First-principles data

| Compound | Space group | System | Theory | Remark | Result |
|---|---|---|---|---|---|
| AsAuLa | P6_3/mmc | Ag_Au, site fraction 1/8 | PBEsol | - | electronic density of states near the Fermi level (within about 0.4 eV) 0.664 states/eV per atom |
| CaCo2In9 | P6/mmm | - | PBEsol | - | electronic density of states near the Fermi level (within about 0.4 eV) 0.362 states/eV per atom |
| Mn4Ir2Co4NiPdGa4 | I-42m | - | PBEsol | - | electronic density of states near the Fermi level (within about 0.4 eV) 0.514 states/eV per atom; spin polarisation in the vicinity of the Fermi level 33.54 %; largest local magnetic moment (spin contribution) 3.068 μ_B; mixing enthalpy with respect to P-4m2 Mn2IrCo2NiGa2 and P-4m2 Mn2IrCo2PdGa2 -0.837 meV/atom |
| Au2In3 | P-3m1 | Ag substituting for Au, 25% Ag | vdW-DF3-opt2 | - | electronic density of states near the Fermi level (within about 0.4 eV) 0.379 states/eV per atom |
| Mn3FeCo2Ni10 | Fmmm | - | r2SCAN | - | electronic density of states near the Fermi level (within about 0.4 eV) 0.608 states/eV per atom; spin polarisation in the vicinity of the Fermi level -47.25 %; largest local magnetic moment (spin contribution) 3.613 μ_B |
| Co2Ga5La | Immm | - | PBEsol | - | electronic density of states near the Fermi level (within about 0.4 eV) 0.555 states/eV per atom; VRH shear modulus G 48.53 GPa; Young's modulus (Voigt–Reuss–Hill average) 125.4 GPa; Poisson's ratio (Voigt–Reuss–Hill average) 0.292; longitudinal wave velocity of the polycrystalline aggregate 4.649 km/s; transverse elastic wave velocity in the polycrystal 2.519 km/s |
| G-phase Al16Ni7Ti6 | - | - | HSE12 | - | electronic density of states near the Fermi level (within about 0.4 eV) 0.240 states/eV per atom |
| Al2Ir2Mn3Ti | P-4m2 | W_Ti, site fraction 1/4 | LDA | doubtful | electronic density of states near the Fermi level (within about 0.4 eV) 0.631 states/eV per atom; spin polarisation in the vicinity of the Fermi level 51.39 %; net μ_spin per cell 6.474 μ_B; largest local magnetic moment (spin contribution) 2.441 μ_B |